First-principles data

When the CaSb2O6(0001) surface (P63/mcm, hexagonal) is calculated with DFT-r2SCAN, the surface energy σ is 0.9 J/m^2.
We ran DFT-r2SCAN on the (111) surface of Na4IrPt6Ga6 (Im-3m) and found that its surface energy σ is 0.9 J/m^2.
When the IrNiGe2(001) surface (P21/c, monoclinic) (treated as non-magnetic) is calculated with r²SCAN+rVV10 (remark: perhaps lowered by a distortion), the surface energy σ is 1.8 J/m^2.
When the Pd6Mg2B(100) surface (Fm-3m, cubic) is calculated with DFT-r2SCAN, the surface energy σ is 1.6 J/m^2.
We ran DFT-r2SCAN on the (210) surface of B2 VRu (Pm-3m) and found that its surface energy σ is 2.8 J/m^2.
We ran DFT-r2SCAN on the Ag2Ba2O5(102) surface (P42/m, tetragonal) and found that its surface energy σ is 0.7 J/m^2.
When the (110) surface of CoScCrO4 (P4122) is calculated with DFT-r2SCAN (remark: may be polar), the surface energy σ is 1.5 J/m^2.
We ran DFT-r2SCAN on the (10-12) surface of Y2CuAl3 (P63/mmc) and found that its surface energy σ is 1.4 J/m^2.
When the (210) surface of Pb6BiCuTi16O40 (P1) is calculated with DFT-r2SCAN (remark: may be polar), the surface energy σ is 0.5 J/m^2.
When the Pd6Ca2B(100) surface (Fm-3m, cubic) is calculated with DFT-r2SCAN, the surface energy σ is 1.5 J/m^2.
We ran DFT-r2SCAN on the Pd4SrBaSi4(001) surface (P4/mmm, tetragonal) (alternative termination) and found that its surface energy σ is 0.9 J/m^2.
We ran DFT-r2SCAN on the (331) surface of Co2Pt6B (Fm-3m) and found that its surface energy σ is 1.8 J/m^2.
We ran r²SCAN+rVV10 on the AlInS2(110) surface (I4/mcm, tetragonal) and found that its surface energy σ is 0.2 J/m^2.
When the Sn16Cd7MoMg8As32(101) surface (P-4, tetragonal) is calculated with r²SCAN+rVV10, the surface energy σ is 0.7 J/m^2.
We ran DFT-r2SCAN on the Mg9W12O2H2S24Cl16(0001) surface (P3, trigonal) (alternative termination) and found that its surface energy σ is 0.0 J/m^2.
When the PbB2O4(0001) surface (R3c, rhombohedral) is calculated with DFT-r2SCAN, the surface energy σ is 0.2 J/m^2.